First-principles data

Formula	Space group	Functional	Computed band gap [eV]
Sn3Te	P4/mmm	LDA	0.0